DFT results

Task: estimate the r2SCAN meta-GGA result for Al2Hf2Ni3Rh [P3m1].
Answer: ΔEf -0.7 eV atom⁻¹

Q: What does r2SCAN meta-GGA give for MnNi5Zn6 [Immm]?
A: The ΔEf is -0.2 eV atom⁻¹.

Task: estimate the SevenNet-l3i5 (machine-learned potential) result for NaAg3TiTe4 [P-43m].
Answer: ΔEf -0.5 eV atom⁻¹

Task: estimate the PET-OMat-S (machine-learned potential) result for ZnPbGe4N2 [P-6m2] (remark: doubtful: it includes the strain energy of another functional's geometry).
Answer: ΔEf 0.4 eV atom⁻¹

Q: What does r2SCAN meta-GGA give for Li2CdGeSe2Te2 [Aem2]?
A: The ΔEf is -0.6 eV atom⁻¹.

Q: What does DFT (PBEsol) give for BiCuPSr2 [P2_1/m]?
A: The ΔEf is -0.7 eV atom⁻¹.

Task: estimate the r2SCAN meta-GGA result for NiPdV6 [Pm-3].
Answer: ΔEf -0.1 eV atom⁻¹

Task: estimate the r2SCAN meta-GGA result for antiperovskite Ba3OSn [Pm-3m].
Answer: ΔEf -1.6 eV atom⁻¹